Calculations on Y2SnSe [I41/amd] with r²SCAN+rVV10 yield a net magnetic moment μ of 0.00 μB/atom.

With r²SCAN, we obtain for PbCl2-type ZrSb2 a net magnetic moment μ of 0.00 μB/atom.

Calculations on NiPdSi2 [P21/m, monoclinic] with PBEsol yield a net magnetic moment μ of 0.00 μB/atom.

Calculations on Ni5S8 [F-43m, cubic] with r²SCAN (remark: the magnetic order is undecided) yield a net magnetic moment μ of 0.00 μB/atom.

Calculations on melilite-type Na2ZnV2O7 with r²SCAN yield a net magnetic moment μ of 0.00 μB/atom.

With r²SCANh, we obtain for V2SiO5 [P-1, triclinic] (remark: the magnetic order is undecided) a net magnetic moment μ of 0.00 μB/atom.

With r²SCAN, we obtain for Mg2VO3 [P-3m1] a net magnetic moment μ of 0.00 μB/atom.

Calculations on CrOF [Pmmn] with r²SCAN+U+rVV10 yield a net magnetic moment μ of 0.00 μB/atom.

Calculations on ZrMo2O8 [C2/m, monoclinic] with optB86b-vdW yield a net magnetic moment μ of 0.00 μB/atom.

Calculations on HfAl2 [Fd-3m] with r²SCAN yield a net magnetic moment μ of 0.00 μB/atom.

With HSE06+D3, we obtain for NaTmTi2O6 [Pmn21, orthorhombic] (remark: 4f moments left out) a net magnetic moment μ of 0.00 μB/atom.

With HSE06, we obtain for La3YO6 [Ia-3, cubic] a net magnetic moment μ of 0.00 μB/atom.